OH-terminated amorphous SiO$_{2}$ (4.1 OH nm⁻²), reaction C11H19O2* + H2 → Hthd + H* at a full inhibitor layer of 2,2,6,6-tetramethyl-3,5-heptanedione (enol) (bound by Hthd + OH* → C11H19O2* + H2O; 1.4 per nm²), 1.45 nm² supercell by r2SCAN+rVV10 (remark: one patch of a glass that a learned potential made; the reference surface relaxed to a lower form; the slab has a lower form) → length of the new H-Si bond in the product 1.46 Å
otherwise clean Si(001)-2x1 strained in plane by +1.5%, reaction GeH3* → GeH2* + H* (decomposition of an adsorbed fragment; the group's H moves to a surface Si atom that is three or more bonds from its site, and its Ge atom bonds to a surface Si atom that is two bonds from its site) at the two atoms of one dimer (Si-GeH3 and Si-H), 2.44 nm² surface cell by r2SCAN+rVV10 → length of the new H-Si bond in the product 1.49 Å, length of the new Ge-Si bond in the product 2.47 Å
otherwise clean Si(001)-(2×1) with one Ge substituent in the nearest equivalent top site unbonded to the site, reaction SiH2* → SiH* + H* (decomposition of an adsorbed fragment; the group's H moves to a surface Si atom that is bonded to its site) bridging neighbouring atoms of two dimers in one row (Si and Si), 2.36 nm² surface cell by r2SCAN+rVV10 (remark: the reference surface relaxed to a lower form) → length of the new H-Si bond in the product 1.49 Å